crystal; symmetry; case; method; remark; result
BaIrAs2; Cmcm; -; SOGGA; -; density of states within about 0.2 eV of the Fermi level 0.433 states/eV per atom
(100)-oriented Cs3 O4 Ta1 surface; No. 121; 6.1 Å thick film; r²SCAN; -; surface energy 0.19 J/m2
Ni4 Y1 Zn8; No. 12; Co-for-Ni substitution, 1-in-8 replacement; HSEsol; -; density of states within about 0.4 eV of the Fermi level 0.398 states/eV per atom
Ru1 Sn3 Y1; No. 107; -; GGA-PBEsol; -; "density of states within about 0.2 eV of the Fermi level 0.384 states/eV per atom; shear modulus (Hill average) 14.91 GPa; Young's modulus (Hill average) 42.33 GPa; elastic constant C11 118.3 GPa; elastic constant C12 68.98 GPa; elastic constant C13 73.40 GPa"
Au2 Pt1; No. 139; -; r²SCAN-L; -; density of states within about 0.4 eV of the Fermi level 0.452 states/eV per atom
Bi2 Fe1 Mg1 O6; No. 146; Li-for-Mg substitution, 1-in-4 replacement; BEEF-vdW; doubtful: it includes the strain energy of another functional's geometry; substitution energy 1.70 eV
In7 Te10; No. 155; Mo-for-Te substitution (site 3 of 5), 1-in-20 replacement; vdW-DF-cx; -; "calculated widest gap near the Fermi level 0.717 eV; calculated gap between filled and empty levels 0.717 eV"
Ba2 Ir1 O4; No. 139; P-for-Ir substitution, 1-in-5 replacement; r²SCAN; -; density of states within about 0.4 eV of the Fermi level 0.358 states/eV per atom
As3 B2 Ga2 Sb1; No. 1; -; HSE; -; "onset of strong absorption (10 per μm) 2.695 eV; reflectance at 589 nm 33.53 %; refractive index at 589 nm 3.743; extinction coefficient at 589 nm 0.175; refractive index at 193 nm 1.846; extinction coefficient at 193 nm 3.161"
half-Heusler TiNiGe; No. 216; -; HSE; -; volume 14.7 Å³/atom
Pd1 Pt2 Se6; No. 162; -; rVV10; -; volume 21.5 Å³/atom
(100)-oriented In1 Ti8 surface; No. 139; 4.4 Å thick film; HSE; -; density of states within about 0.2 eV of the Fermi level 0.755 states/eV per atom